Computed values

amorphous phase of InGaZnO<sub>4</sub> (3 K/ps quench), Zn atom (neighbours O at 1.87, 1.96 and 1.98 Å; nearest metal Ga at 2.78 Å; 1.92 Å from the defect) at an O vacancy (charge +1; the missing O was bonded to 2 In and 1 Zn; nearest metals Zn at 1.9 Å, In at 2.0 Å, In at 2.0 Å, Ga at 3.3 Å and Zn at 3.6 Å); HSE06 on r²SCAN geometries (remark: a learned potential made the glass; this form is never the stable one in HSE06); l = 0 component of the spin population in the atom's PAW augmentation sphere 0.016 electrons; n<sub>p</sub>↑ − n<sub>p</sub>↓ within the atomic PAW sphere 0.021 electrons; d contribution to the atomic spin moment inside the PAW sphere 0.010 electrons
gas-phase reaction BH2Br → BHBr + H; optB88-vdW//PBE0-D3(BJ) (remark: not checked against measurements); reaction enthalpy Δ<sub>r</sub>H at T = 298 K 426.4 kJ mol⁻¹
zinc-blende Ge<sub>0.5</sub>Si<sub>0.5</sub>, chromium at the silicon position, using elemental reference phases for the atomic chemical potentials; DFT-HSE06 (remark: a hybrid suits this metal reservoir poorly; not checked against measurements); ΔH<sub>f</sub> (E<sub>F</sub> = E<sub>VBM</sub> + E<sub>g</sub>/2) 2.14 eV; preferred defect charge q with the electron chemical potential at mid-gap 0.00 e; defect formation energy ΔH<sub>D</sub>,q (q = 0, E<sub>F</sub> = E<sub>V</sub>) 2.14 eV; defect formation energy ΔH<sub>D</sub>,q (q = -1, E<sub>F</sub> = E<sub>V</sub>) 2.77 eV
cubic diamond (carbon), substitutional fluorine dopant, spin-polarized, total moment 0 μB at charge state +1 and 1 μB at charge state 0; DFT-HSE06; donor level (1+/0) above E<sub>v</sub> 1.24 eV; donor level (1+/0) below E<sub>c</sub> 4.06 eV
gas-phase formation of RhClF5 and AlCl2F from RhF6 and AlCl3 via ligand exchange; transition-state theory with Eckart tunneling on PW6B95-D3(BJ)//ωB97X-D3(BJ) (remark: not checked against measurements; in ωB97M-V at 300 °C it's limited by collisions, so only an upper bound; a lower saddle may exist; overstated, as the saddle lies below the reactants; the pair may be trapped as a complex); base-10 logarithm of the limiting high-pressure rate constant k<sub>∞</sub> in cm³ molecule⁻¹ s⁻¹ at 100 °C -9.6; base-10 logarithm of the limiting high-pressure rate constant k<sub>∞</sub> in cm³ molecule⁻¹ s⁻¹ at 200 °C -9.6; base-10 logarithm of the limiting high-pressure rate constant k<sub>∞</sub> in cm³ molecule⁻¹ s⁻¹ at 300 °C -9.5; base-10 logarithm of the limiting high-pressure rate constant k<sub>∞</sub> in cm³ molecule⁻¹ s⁻¹ at 400 °C -9.5
wurtzite AlN with Mg on 12.5% of the cation sites and Hf on 12.5% of the cation sites, with the dopants confined to every second basal plane, stress-free, Al36Mg6Hf6N48 cell, single domain; r²SCAN+rVV10 (remark: not checked against measurements); elastic constant C<sub>11</sub> 332 GPa; elastic constant C<sub>12</sub> 135 GPa; elastic constant C<sub>13</sub> 118 GPa; elastic constant C<sub>33</sub> 289 GPa; elastic constant C<sub>44</sub> 98 GPa
a parallel bilayer of MoS2 in AbA BcB stacking, under a vertical pressure of 8 GPa, sites lettered from the bottom, anions in capitals; rev-vdW-DF2 (remark: not checked against measurements; sensitive to the choice of valence shells); interlayer spacing d (between the facing atomic planes) 2.530 Å
gas-phase dissociative electron attachment e⁻ + Ni(CO)3(PMe3) → Ni(CO)3⁻ + PMe3; PBE0-D3(BJ)//ωB97X-D3(BJ) (remark: not checked against measurements; the double hybrid and the other functionals disagree); thermochemical onset at 0 K 0.26 eV
gaseous W(CO)4(SMe2), name: tetracarbonyl(dimethyl sulfide)tungsten; B2GP-PLYP-D3(BJ)//ωB97X-D3(BJ) (remark: not checked against measurements); first vertical ionization energy 7.60 eV; adiabatic IP 7.36 eV; vertical electron affinity 1.20 eV; EA_adiab 1.40 eV; anion VDE 1.66 eV
zinc-blende indium arsenide, selenium at the arsenic position, q = +1, no scattering by free electrons or holes; HSE06 (partly with r²SCAN force constants) + T-matrix and Boltzmann transport (remark: the same calculation in r2SCAN missed its lab check on dopants that give free carriers; the defect's scattering is probably a little low); lattice thermal conductivity at 300 K for a defect concentration of 1 × 10¹⁷ cm⁻³ 27.3 W/(m K); κ<sub>ph</sub> (T = 300 K, n<sub>def</sub> = 1 × 10¹⁸ cm⁻³) 27.2 W/(m K); κ<sub>L</sub> at 300 K with 1 × 10¹⁹ defects/cm³ 26.8 W/(m K); phononic thermal conductivity at 300 K with 1 × 10²⁰ defects per cubic centimeter 23.5 W/(m K); lattice part of the thermal conductivity at 300 K with 1 × 10²¹ defects per cm³ 14.6 W/(m K)
interstitial nitrogen just below the Al/Sc-terminated (111) surface of Al<sub>3</sub>Sc, weakest-bound of 4 N_ads per cell (4.6 nm⁻²) taken to its lowest-energy N_sub site ≤ 2.15 Å deep, the rest remaining N_ads; rev-vdW-DF2; N height above the topmost atoms of the clean surface -1.55 Å; r(N–nearest Al) 1.92 Å; r(N–nearest Sc) 2.14 Å; shortest distance from this nitrogen atom to another nitrogen atom of the layer 2.93 Å; Bader charge on N -2.30 e
Sr-doped antipolar orthorhombic Pbca Hf<sub>0.5</sub>Zr<sub>0.5</sub>O<sub>2</sub> with 6.25% Sr on the cation sites and 3.12% charge-compensating O vacancies on the O sites, no applied stress, one SQS realization with cell contents Hf<sub>15</sub>Zr<sub>15</sub>Sr<sub>2</sub>O<sub>62</sub>; HSE06 on r²SCAN+rVV10 geometries (remark: not checked against measurements); total energy difference with respect to the polar Pca2_1 polymorph -16.6 meV per formula unit
bixbyite indium oxide [Ia-3], hydrogen interstitial paired with interstitial oxygen, charge 0, spin 1/2, about C1 symmetry, nucleus: In with 6 O at 2.13 to 2.21 Å, 2.13 Å from the atom with the most spin; PBEsol on HSE06 geometries (remark: this charge is never the stable one); quadrupolar coupling constant C<sub>Q</sub> of ¹¹⁵In 215 MHz; ∫(ρ↑ − ρ↓) dV over the atom's Voronoi cell -0.005 electrons
reaction Al(Me-amd)(CH3)2* → Al(CH3)2* + Me-amd* on Ru(10-11), Me-amd: N,N'-dimethylacetamidinate; RPBE//rev-vdW-DF2; activation energy (E<sub>a</sub>) relative to the adsorbed reactant state 0.37 eV; E<sub>TS</sub> relative to the gas-phase reactant -0.05 eV
GaN:Zn (P63mc, [Zn] = 1.2×10²¹ cm⁻³, 2.78% of Ga sites), periodic charge-neutral doping, pristine r2SCAN lattice constants, SOC not included; LAK on r²SCAN geometries (remark: the same calculation in HSE06 missed its lab check); calculated shift in band-gap energy when the undoped host is given as many holes, balanced by a uniform negative background charge 0.027 eV; optical band gap widening (undoped host, same hole concentration, jellium background) 0.298 eV; conductivity effective mass of the undoped host with an equal hole concentration in jellium 1.47 m₀; unscreened plasma energy of the undoped host at the same hole concentration with a jellium background 1.07 eV
monoclinic HfO2 [P21/c], interstitial Co, charge +1, spin 1, about Ci symmetry, nucleus: Hf with 7 O at 2.04 to 2.24 Å, 3.79 Å from the atom with the most spin, mean of 2 alike; DFT-HSE06 (remark: hardly checked against measurements for such a metal; the isotropic part lacks core polarization); A<sub>iso</sub>(¹⁷⁷Hf) 0.47 MHz; ¹⁷⁷Hf anisotropic hyperfine parameter b (A∥ = a + 2b) 0.15 MHz